Tl2Ge2S3 (space group R-3m) was studied in vdW-DF3-opt2, where its calculated minimum vertical gap of the isolated monolayer minus its band gap equals 0.14 eV, its single-layer E_vac − E_VBM (E_vac − EF for a metal) equals 4.06 eV, its vacuum-level shift from one side of a freestanding layer to the other equals 0.00 eV, its calculated ΔEg (free-standing 1L − bulk) equals 0.54 eV and its areal magnetization of an isolated monolayer equals 0 μB per nm².
Within r2SCAN+D4, Bi2O3 (space group P-4) is found to have a calculated minimum vertical gap of the isolated monolayer minus its band gap of 0.04 eV, a single-layer E_vac − E_VBM (E_vac − EF for a metal) of 3.17 eV, a vacuum-level shift from one side of a freestanding layer to the other of 0.00 eV, a calculated ΔEg (free-standing 1L − bulk) of 0.36 eV and an areal magnetization of an isolated monolayer of 0 μB per nm².